Simulation summary

α-aluminum oxide (R$\bar{3}$c), zinc–zinc defect pair (Zn$_\text{Al}$–Zn$_\text{Al}$), charge -1, spin 1/2, about C1 symmetry, nucleus: Zn with 6 O at 1.93 to 2.16 Å, part of the defect, 1.96 Å from the atom with the most spin by HSE06 (remark: HSE06, which gave the structure, may spread the hole too far; the isotropic part lacks core polarization) => isotropic part of the zinc-67 hyperfine coupling -28.4 MHz, ⁶⁷Zn dipolar hyperfine coupling T (A∥ = a$_{iso}$ + 2T) 6.88 MHz
adsorbed XeF$_{2}$ on fluorinated bixbyite-phase Y$_{2}$O$_{3}$(111) with a bridging F density of 3.1 nm⁻², coverage 0.52 per nm², reacted: split into Xe (on Y) and 2 × F (on Y), 2 Xe-F bonds opened by rev-vdW-DF2//r2SCAN+rVV10 (remark: not checked against measurements; other products may be lower) => reaction energy for chemisorption from the gas, with reaction at the surface (negative = exothermic) -3.04 eV
amorphous In-Zn oxide (In:Zn = 1:3), Zn atom (bonded to 4 O; 3.25 Å from the defect) at an O vacancy holding two H (charge 0; as two H on metals; the missing O was bonded to 1 In and 3 Zn; nearest metals In at 2.0 Å, Zn at 2.1 Å, Zn at 2.1 Å, Zn at 2.3 Å and In at 3.3 Å) by r2SCAN (remark: such values missed their lab check; a learned potential made the glass) => ⁶⁷Zn C_Q -12.7 MHz, EFG asymmetry parameter η 0.85
rutile-phase GeO$_{2}$ (space group P42/mnm) with 2.08% of the Ge atoms replaced by Sb (7.5×10²⁰ cm⁻³), non-SOC calculation, ordered array of neutral impurities, host at its undoped r2SCAN lattice constants by r2SCAN (remark: not checked against measurements) => cell volume times rms matrix element of the dopant potential between conduction states separated by 0.62 Å⁻¹ and lying 1.07 eV from the band edge 99 eV Å³
hydroxylated monoclinic ZrO$_{2}$(001) slab carrying 7.5 bridging OH groups per square nanometer, band of the antisymmetric deformation of CH3 bonded to Si (6 modes per cell) at the reacting site after the step O-H* + SiMe3(NMe2) → O-SiMe3* + HNMe2, cell area 1.1 nm² by rev-vdW-DF2 (remark: such values missed their lab check in r2SCAN+rVV10; the product may have lower forms) => mean harmonic wavenumber weighted by IR intensity 1414 cm^-1
ordered In$_{0.25}$Al$_{0.75}$P (P$\bar{4}$3m), zinc atom occupying an indium lattice site (Zn$_\text{In}$), atomically ordered alloy by r2SCAN => r$_{min}$(Zn–P), charge state q = 0 2.36 Å, Δr(Zn) from the lattice site, q = 0 0.05 Å, r$_{min}$(Zn–P), charge state q = -1 2.38 Å, Δr(Zn) from the lattice site, q = -1 0.01 Å
amorphous indium gallium zinc oxide with an atomic ratio of In:Ga:Zn = 1:3:2, Zn atom (bonded to 4 O at 1.98 to 2.18 Å), defect-free, melt-quenched sample 8 by r2SCAN (remark: such values missed their lab check; a learned potential made the glass) => ⁶⁷Zn C_Q -14.1 MHz, EFG asymmetry parameter η 0.87
α-cristobalite SiO$_{2}$(101) with 4.9 Q³ silanols/nm², O atom (in C4H10AlO3; bonded to O and Al; accepting an H bond from O) of the adsorbed product of the step O-AlEt2* + O3 → O-AlEt(OOOEt)* (earlier: AlEt3 monomer binds at O-H and loses Et as C2H6), adsorbate coverage of 0.61 per nm² by r2SCAN ΔSCF on r2SCAN+rVV10 geometries (remark: not checked against measurements; the product may have lower forms) => O 1s core-electron binding energy shift (ΔCEBE) relative to O bound to O in an isolated O$_{3}$ molecule -4.14 eV, O 1s core-level shift in the initial-state approximation (referenced to O bonded to O in gas-phase O$_{3}$) -2.30 eV, screening contribution to the O 1s binding energy shift vs. O bonded to O in gaseous O$_{3}$ -1.84 eV